Computed values

According to r²SCAN, the Sn-O pair (Sn_Hf–Oᵢ) in monoclinic HfO₂ [#14] (charge -2, atom: Hf with 8 O at 2.05 to 2.37 Å, 2.1 Å from the defect) has a QTAIM atomic charge of Hf in the ground state of 2.62 e and a Bader charge difference Δq of Hf (defective minus pristine crystal) of -0.03 e.